First-principles data

Q: What does r²SCAN give for MgBeS2 (Cm, monoclinic)?
A: The NN Be–S separation is 2.10 angstrom and the NN Mg–S separation is 2.41 angstrom.